Computed values

When Al(CH3)3Cl* splitting into Al(CH3)2Cl* and CH3* on the (110) facet of D0₂₃-ZrAl3, Al-terminated is calculated with rev-vdW-DF2 (remark: this method missed its lab check), the activation barrier from the adsorbed reactant is 0.35 eV.
We ran optB88-vdW//rev-vdW-DF2 on the reaction AlH(CH3)2* → Al(CH3)2* + H* on Al/Ni-terminated NiAl(110) precovered with 2.4 acac per nm² (1.64 nm² cell, acac: acetylacetonate) (remark: the same calculation in rev-vdW-DF2 missed its lab check on clean surfaces' barriers; an adsorbed state may be short-lived) and found that its activation barrier from the adsorbed reactant is 0.04 eV.
We ran optB88-vdW//rev-vdW-DF2 on the reaction CH3OH* → CH2OH* + H* on Ir(111) precovered with 2.9 CH2CHCH2 per nm² (1.03 nm² cell) (remark: the same calculation in rev-vdW-DF2 missed its lab check on clean surfaces' barriers) and found that its activation barrier from the adsorbed reactant is 0.96 eV, its reverse activation barrier from the separately adsorbed products is 0.92 eV and its energy of the transition state relative to the gas-phase reactant is 0.39 eV.
We ran r2SCAN+rVV10//rev-vdW-DF2 on CHNH* → CNH* + H* on Pt(111) (remark: the same calculation in rev-vdW-DF2 missed its lab check) and found that its activation barrier from the adsorbed reactant is 0.88 eV.